Calculated properties

Task: estimate the HSE06-D3(BJ)//r2SCAN+rVV10 result for the etch step Cl2(g) → Cl (on 1 Al and 1 N) + Cl (on 1 Al) (Cl2 breaking its Cl-Cl bond) on clean AlN(10-10) (0.93 nm² surface cell) (remark: not checked against measurements).
Answer: energy of adsorption before the reaction step (negative if bound) -1.11 eV and reaction energy with the separated reactants as the zero of energy -3.25 eV

Task: estimate the RPBE//r2SCAN+rVV10 result for the reaction GeH4(g) + H* → GeH3* + H2(g) (exchange with a surface group; the molecule's Ge atom gives one of its own H atoms to the leaving group, and takes the surface's) at a surface Ge atom next to Ge on (2×1) phase of H-covered Si(001) (2.36 nm² surface cell) (remark: not checked against measurements).
Answer: energy of adsorption before reaction, with negative values for bound states 0.18 eV, ΔE_rxn from the separated reactants to the separated products -0.23 eV, reaction energy excluding product desorption (separated reactants to adsorbed products) -0.22 eV and desorption energy of the gaseous product -0.01 eV

Q: What does r2SCAN+rVV10 give for the etch step CH3Cl(g) → CH3 (on 1 O) + Cl (on 1 Al) (CH3Cl breaking its C-Cl bond) on adsorbate-free α-Al2O3(0001) (1.37 nm² surface cell) (remark: not checked against measurements)?
A: The energy of adsorption before the reaction step (negative if bound) is -0.96 eV and the reaction energy with the separated reactants as the zero of energy is -1.88 eV.

Task: estimate the HSE06-D3(BJ)//r2SCAN+rVV10 result for the reaction N-GaMe2* + NH2 → N-GaMe(CH2)* + NH3 (hydrogen abstraction by a radical; following N-H* + GaMe3 → N-GaMe2* + CH4; the grafted Ga is bonded to one N and one NH2 of the surface) on GaN(10-10) with every surface Ga capped by one NH2 and every surface N by one H (0.99 nm² supercell) (remark: not checked against measurements; no other adsorption site was searched).
Answer: energy change on reactant adsorption (adsorbed minus separated) -0.22 eV

Task: estimate the r2SCAN+rVV10 result for the reaction Si-H* + HfCp(NMe2)3 → Si-Hf(C5H5)(NMe2)2* + HNMe2 (ligand exchange on a hydrogen-ended surface) on H-covered Si(100)-(2×1) at 1 ML (one H per dimer atom) (1.18 nm² surface cell) (remark: not checked against measurements).
Answer: energy of adsorption before reaction, with negative values for bound states -0.66 eV, ΔE_rxn from the separated reactants to the separated products -0.13 eV, reaction energy for the lowest-energy site found, between separated reactants and separated products -0.18 eV, reaction energy excluding product desorption (separated reactants to adsorbed products) -0.53 eV and desorption energy of the gaseous product 0.40 eV

Q: What does rev-vdW-DF2//r2SCAN+rVV10 give for the reaction PH3(g) → PH2* + H* (dissociative adsorption; PH2 goes to the Si atom and H to the C atom) at an atom of a step's edge and the lower terrace's nearest (bare C and bare Si) on otherwise H-covered 4H-SiC(0001) with bilayer steps (2.62 nm² cell) (remark: not checked against measurements)?
A: The energy of adsorption before reaction, with negative values for bound states is -1.47 eV and the reaction energy with the separated reactants as the zero of energy, to the product is -3.50 eV.

Task: estimate the HSE06-D3(BJ)//r2SCAN+rVV10 with a CCSD(T) cluster correction result for the etch step (*N)2(*NH)Si(NH2) + FNO(g) → (*N)2(*NH)SiF + NH2(NO)(g) (FNO replacing NH2) on β-Si3N4(0001) with a NH2 coverage of 6.0 nm⁻² and a NH coverage of 6.0 nm⁻² (1.50 nm² surface cell) (remark: not checked against measurements).
Answer: energy of adsorption before the reaction step (negative if bound) -0.11 eV, ΔE_rxn (separated reactants → separated products) -1.57 eV, E(adsorbed products) − E(separated reactants) -2.08 eV and product desorption energy 0.52 eV

Task: estimate the HSE06-D3(BJ)//r2SCAN+rVV10 result for the etch step *In + *OH + HBr(g) → *In-Br + H2O(g) (HBr turning OH into H2O, with its Br going to In) on amorphous InGaZnO4 with 6.9 OH per nm² (1.16 nm² cell) (remark: not checked against measurements; one patch of a glass that a learned potential made; the surface is metastable, as it has a lower form).
Answer: energy of adsorption before the reaction step (negative if bound) -0.50 eV, ΔE_rxn (separated reactants → separated products) -1.42 eV, E(adsorbed products) − E(separated reactants) -1.78 eV and product desorption energy 0.36 eV

Task: estimate the rev-vdW-DF2//r2SCAN+rVV10 result for the reaction O-H* + SiMe3(OEt) → O-SiMe3* + EtOH (first ligand exchange) on amorphous SiO2 surface bearing 4.1 OH groups per nm² (1.45 nm² surface cell) (remark: not checked against measurements; one patch of a glass that a learned potential made).
Answer: energy of adsorption before reaction, with negative values for bound states -1.01 eV, ΔE_rxn from the separated reactants to the separated products -0.43 eV, reaction energy excluding product desorption (separated reactants to adsorbed products) -1.08 eV and desorption energy of the gaseous product 0.66 eV

Task: estimate the rev-vdW-DF2//r2SCAN+rVV10 result for the ligand transfer F* + SiCl4 → Cl* + SiFCl3, which hands Cl to a top Ga atom (originally bonded to 3 F and 2 O; already with 2 Cl in place of as many F) on fluorinated β-phase Ga2O3(010) with 11.6 F per square nanometre (1.37 nm² surface cell) (remark: not checked against measurements; the surface is metastable, as it has a lower form).
Answer: energy of adsorption before the reaction step (negative if bound) -0.48 eV

Q: What does r2SCAN+rVV10 give for the ligand transfer F* + Al(CH3)3 → CH3* + AlF(CH3)2, which hands CH3 to a top Al atom (originally bonded to 5 F) on α-AlF3(11-20) (1.39 nm² cell) (remark: not checked against measurements)?
A: The energy of adsorption before the reaction step (negative if bound) is -2.09 eV, the ΔE_rxn (separated reactants → separated products) is -0.30 eV, the E(adsorbed products) − E(separated reactants) is -2.21 eV and the product desorption energy is 1.91 eV.

Q: What does r2SCAN+rVV10 give for the ligand transfer F* + Al(CH3)3 → CH3* + AlF(CH3)2, which hands CH3 to a top Hf atom (originally bonded to 5 F and 3 O) on F-covered monoclinic HfO2(-111), 18.3 F atoms/nm² (1.31 nm² surface cell) (remark: not checked against measurements; the starting site has a lower form; the surface is metastable, as it has a lower form)?
A: The energy of adsorption before the reaction step (negative if bound) is -0.80 eV, the ΔE_rxn (separated reactants → separated products) is 0.23 eV, the E(adsorbed products) − E(separated reactants) is -1.27 eV and the product desorption energy is 1.50 eV.

Task: estimate the r2SCAN+rVV10 result for the reaction AsCl3(g) → AsCl2* + Cl* (dissociative adsorption) at two bonded surface atoms (bare Ge and bare Ge) on otherwise H-passivated Ge(110) surface (1.36 nm² surface cell) (remark: not checked against measurements).
Answer: energy of adsorption before reaction, with negative values for bound states -0.57 eV and reaction energy with the separated reactants as the zero of energy, to the product -2.14 eV

Task: estimate the r2SCAN+rVV10 result for the reaction BH3(g) → BH2* + H* (dissociative adsorption; BH2 goes to the Ge atom and H to the Sn atom) at neighbouring atoms of two dimers in one row (bare Ge and bare Sn) on clean Ge(001)-2×1 (2.56 nm² cell) (remark: not checked against measurements).
Answer: energy of adsorption before reaction, with negative values for bound states -1.48 eV, reaction energy with the separated reactants as the zero of energy, to the product -0.77 eV and reaction energy ΔE, separated reactants → product, at the most favorable site found -1.35 eV

Task: estimate the rev-vdW-DF2//r2SCAN+rVV10 result for the etch step HCl(g) → Cl (on 1 Al and 2 Ni) + H (on 1 Al and 1 Ni) (HCl breaking its H-Cl bond) on clean NiAl(110) (0.92 nm² surface cell) (remark: not checked against measurements).
Answer: energy of adsorption before the reaction step (negative if bound) -0.23 eV and reaction energy with the separated reactants as the zero of energy -1.13 eV

Task: estimate the HSE06-D3(BJ)//r2SCAN+rVV10 result for the ligand transfer Cl* + H(Me2amd) → Me2amd* + HCl (Me2amd = N,N'-dimethylacetamidinate), which hands Me2amd to a top Cu atom (originally bonded to 4 Cl) on (001) CuCl2 (1.67 nm² surface cell) (remark: not checked against measurements; a lower magnetic state may exist; its electronic state is in doubt).
Answer: energy of adsorption before the reaction step (negative if bound) -0.47 eV

Q: What does HSE06-D3(BJ)//r2SCAN+rVV10 give for the etch step *InF + F2(g) → *InF-F + F (on 1 P) (F2 splitting its F-F bond; once the site has reacted with 1 F2) on clean InP(110) (1.47 nm² surface cell) (remark: not checked against measurements)?
A: The energy of adsorption before the reaction step (negative if bound) is -0.01 eV and the reaction energy with the separated reactants as the zero of energy is -5.73 eV.

Q: What does RPBE//r2SCAN+rVV10 give for the reaction Si2H6(g) → SiH3* + SiH3* (dissociative adsorption) at the two atoms of one dimer (bare Si and bare Si) on H-terminated Si0.25Ge0.75(001)-(2×1) apart from the reaction site, pseudomorphically strained to Si (−3.0%) (2.36 nm² surface cell) (remark: not checked against measurements; one random arrangement of the alloy)?
A: The energy of adsorption before reaction, with negative values for bound states is 0.29 eV and the reaction energy with the separated reactants as the zero of energy, to the product is -1.76 eV.

Task: estimate the RPBE//r2SCAN+rVV10 result for the ligand transfer F* + SiBr4 → Br* + SiFBr3, which hands Br to a top Zn atom (originally bonded to 4 F and 1 O) on fluorinated wurtzite ZnO(10-10) with 11.9 F/nm² (1.34 nm² surface cell) (remark: not checked against measurements; the surface is metastable, as it has a lower form).
Answer: energy of adsorption before the reaction step (negative if bound) 0.46 eV, ΔE_rxn (separated reactants → separated products) -1.01 eV, E(adsorbed products) − E(separated reactants) -0.55 eV and product desorption energy -0.46 eV

Q: What does rev-vdW-DF2//r2SCAN+rVV10 give for the reaction AsH3(g) → AsH2* + H* (dissociative adsorption) at the two atoms of one dimer (bare Si and bare Si) on clean (2×1)-reconstructed Si0.75Ge0.25(001) (2.41 nm² surface cell) (remark: not checked against measurements; one random arrangement of the alloy)?
A: The energy of adsorption before reaction, with negative values for bound states is -0.83 eV and the reaction energy with the separated reactants as the zero of energy, to the product is -2.21 eV.

Q: What does RPBE//r2SCAN+rVV10 give for the reaction PH3(g) + CH3* → PH2* + CH4(g) (exchange with a surface group; the molecule's H atom bonds to the surface group's C atom, and the rest of the molecule stays on the surface) at a surface Ga atom at the trench's edge on otherwise clean GaAs(001)-β2(2×4) surface (neighbouring As atom carrying H, lateral cell area 2.55 nm²) (remark: not checked against measurements)?
A: The energy of adsorption before reaction, with negative values for bound states is -0.14 eV, the ΔE_rxn from the separated reactants to the separated products is -0.06 eV, the reaction energy excluding product desorption (separated reactants to adsorbed products) is 0.06 eV and the desorption energy of the gaseous product is -0.13 eV.